Computed values

## ordered KTa0.5Nb0.5O3 [Imm2]
WC results
remark: doubtful: the cell and its end members may not have kept one structure
mixing energy relative to KNbO3 and KTaO3 in the Amm2 structure: 3.660 meV atom⁻¹